Computed values

| Formula | Space group | Case | Functional | Result |
|---|---|---|---|---|
| Na3ZrV2S6 | C2/m | - | HSE06 hybrid DFT | calculated smallest direct gap 1.26 eV |
| VMnAl | P4/nmm | - | r²SCAN+SOC | MAE per unit volume 0.071 MJ/m³; magnetic anisotropy energy (MAE) 0.0092 meV per magnetic atom |
| Ag3MnBr2Cl6 | P-1 | - | r²SCAN+U+rVV10 | atomic volume 23.7 Å3/atom |
| ε-Mg2PO5H | - | calculated at 300 K | r2SCAN meta-GGA | cutoff frequency for 50% of the phonon heat transport 86 1/cm |
| Ti3Pb2O8 | C2/m, No. 12 | Nb atom occupying a Ti lattice site (NbTi), Wyckoff position 4h (0, 0.26, 0.5), at the chemical potential limit most favourable to the defect | r²SCAN+rVV10 with HSE06 band edges | defect formation energy at mid-gap -0.19 eV |
| AlInMnSe4 | I-4, No. 82 | - | r²SCAN+rVV10 | per-axis rms displacement of Mn atoms from equilibrium at 0 K 0.051 angstrom; per-axis rms displacement of In atoms from equilibrium at 0 K 0.042 angstrom; per-axis rms displacement of Al atoms from equilibrium at 0 K 0.054 angstrom; per-axis rms displacement of Se atoms from equilibrium at 0 K 0.046 angstrom |
| Au2Cu5Pd | I4/mmm, No. 139 | - | r2SCAN meta-GGA | magnitude of e²qQ/h at the Au site 135 MHz; highest pure quadrupole resonance frequency of gold 70.9 MHz |
| Ag3RuO4 | P4122 | - | r²SCAN+SOC | orbital moment per Ru atom (M ∥ c) -0.005 Bohr magnetons; ruthenium orbital moment m_orb for S ∥ a -0.004 Bohr magnetons |